- triclinic Nb$_{12}$Sn$_7$O$_{44}$ (P$\bar{1}$, triclinic), ion: Cu, by: interstitial, directions: 1: a search for hops corrected in HSE06 (with a learned potential, which alone relaxed some or all structures) HSE06-calculated migration energy E$_m$ of Cu_i along the easiest route 1.84 eV
- triclinic Al$_2$MgCaLi$_2$N$_4$ (P$\bar{1}$, triclinic), (101) facet: r²SCAN surface formation energy 1.28 J m-2
- monoclinic Pb$_2$Te$_3$ (C2/c, monoclinic), (20$\bar{1}$) facet: r2SCAN+rVV10 (remark: perhaps lowered by a distortion) surface formation energy 0.41 J m-2
- orthorhombic SnRu$_2$Dy$_2$ (Immm, orthorhombic): r²SCAN average volume per atom 21.2 A^3/atom
- tetragonal SnHfBa$_2$O$_6$ (P4/mmm, tetragonal): r²SCAN E$_f$ -3.06 eV atom⁻¹
- trigonal SnTa$_6$C$_5$ (P$\bar{3}$m1, trigonal): r²SCAN ρ$_{calc}$ 13.82 g/cm3, energy relative to the most stable decomposition products 66 meV per atom, cohesive energy 8.01 eV atom⁻¹, DOS(E$_F$) 0.34 per eV per atom
- YAg4Sc3S8 (P3m1): r²SCAN average volume per atom 21.5 A^3/atom
- Ca2ScTaO6 (P21/c): PBE0 electronic band gap at the PBE0 level 6.21 eV
- monoclinic TiGeO$_4$ (P2/c, monoclinic), neutral vacancy on the oxygen sublattice, O-rich conditions: r²SCAN formation energy 4.57 eV
- monoclinic Hf$_4$Sc$_4$C$_7$ (P2/m, monoclinic), pair: Hf Sc: PET-OMATPES scaled to r2SCAN, in a cluster expansion on structures that the potential relaxed and DFT didn't (remark: or higher, for two elements that lie mostly apart) T for full site disorder (MLIP-based CE, DFT-scaled) 4000 K
- orthorhombic BeSiAs$_2$ (Pca2$_1$, orthorhombic): HSE calculated energy band gap 1.67 eV
- rhombohedral VCu$_3$Te$_3$Se (R3m, rhombohedral): r²SCAN (remark: the magnetic order is undecided) net magnetization 0.00 μB/atom
- monoclinic NH$_6$Mg$_3$AlSi$_3$O$_{12}$ (P2$_1$, monoclinic): r²SCAN ρ$_{calc}$ 2.59 g/cm3, energy relative to the most stable decomposition products -14 meV per atom, cohesive energy 5.27 eV atom⁻¹
- monoclinic Sn$_5$Ga$_{19}$SbO$_{40}$ (Cm, monoclinic): r2SCANh E$_f$ -1.99 eV atom⁻¹
- monoclinic PbBaS$_2$ (P2$_1$/c, monoclinic): r²SCAN net magnetization 0.00 μB/atom
- ZrMnZn4 (F-43m), (100) surface: r²SCAN surface formation energy 1.38 J m-2